Calculated properties

TiSiC$_2$ [P3m1], point defect As$_{\mathrm{C}}$ (site 4 of 6), 1 in 18
functional: DFT (LDA)
remark: doubtful
total spin magnetic moment of the cell: 0.000 μB
highest spin moment of any atom: 0.000 μB

BaMnO3 [Pm-3m], neutral Mn vacancy, 40-atom cell
functional: DFT (PBEsol)
remark: doubtful: the moment doesn't fit the electron count, so bands are partly filled on this k-mesh
total spin magnetic moment of the cell: 1.661 μB
highest spin moment of any atom: 2.247 μB

AlPb$_2$TaO$_6$ [Pmm2], neutral point defect V$_{\mathrm{O}}$ (site 2 of 5), 40-atom cell
functional: DFT (LDA)
total spin magnetic moment of the cell: 0.000 μB
highest spin moment of any atom: 0.000 μB

CdMgCl4 [I-4], Au substituting for Cd, 1 in 5
functional: DFT (PBE)
total spin magnetic moment of the cell: 0.999 μB
highest spin moment of any atom: 0.417 μB

TiSiO$_4$ [Cmmm], point defect Ag$_{\mathrm{Si}}$, 1 in 4
functional: TPSS
remark: doubtful
total spin magnetic moment of the cell: 0.500 μB
highest spin moment of any atom: 0.173 μB

Cr$_2$SiO$_4$ [Fdd2], point defect Ge$_{\mathrm{Si}}$, 1 in 4
functional: DFT (PBE)
total spin magnetic moment of the cell: 0.000 μB
highest spin moment of any atom: 3.206 μB

Zr2N2S [P63/mmc], neutral Zr interstitial, 40-atom cell
functional: DFT (LDA)
remark: doubtful
total spin magnetic moment of the cell: 0.000 μB

willemite-II Si3N4 [I-43d], Sb substituting for Si, 8.33% Sb
functional: DFT (PBE)
remark: doubtful: the moment doesn't fit the electron count, so bands are partly filled on this k-mesh
total spin magnetic moment of the cell: 0.891 μB
highest spin moment of any atom: 0.110 μB